First-principles data

Within transition-state theory on HSE06-D3(BJ)//r2SCAN+rVV10, the reaction O-H* + IMe → O* and (IMe·H)* (IMe = 1,3-dimethylimidazol-2-ylidene) on amorphous Al2O3 with 7.2 OH per nm² (1.11 nm² cell, gas at 10 Pa) (remark: r2SCAN+rVV10 missed its lab check on sticking probabilities; no saddle was found; one patch of a glass that a learned potential made; the product can fall back, so it assumes a further step that takes 1 s; the slab has a lower form) is found to have a log10 of the site-normalised net rate (s⁻¹) at 150 °C, parallel reactions not considered of -1.1, a log10 of the site-normalised net rate (s⁻¹) at 250 °C, parallel reactions not considered of -0.9, a log10 of the site-normalised net rate (s⁻¹) at 350 °C, parallel reactions not considered of -1.0 and a log10 of the site-normalised net rate (s⁻¹) at 450 °C, parallel reactions not considered of -2.4.
Within DFT-PBEsol, a zirconium substitutional in fcc platinum (remark: this method missed its lab check) is found to have a one third of the trace of the isotropic elastic dipole tensor, Tr(P)/3 (positive if the defect expands the lattice) of 7.2 eV.
Within PBE0-D3(BJ)/SMD//B3LYP-D4 with no outer waters, the aqueous conversion of [Zr(CHO2)(OH)3(H2O)2] (distorted octahedral, singlet, ligand bound by 1 carboxyl O) to [Zr(CHO2)(OH)3(H2O)] (octahedral, singlet, ligand bound by 2 carboxyl O) (balanced by liquid water; ligand, in any protonation state: formate) (remark: not checked against measurements) is found to have a standard Gibbs free energy change at 25 °C of 12.7 kJ/mol.
Within HSE06 on r2SCAN geometries, a Ga atom (bonded to 4 O at 1.84 to 1.87 Å) in a-In–Ga–Zn–O with cation ratio In:Ga:Zn = 2:3:1 (defect-free, quenched sample 2) (remark: such values missed their lab check; a learned potential made the glass; the sign means little, as η is near 1) is found to have a ⁷¹Ga C_Q of -11.2 MHz.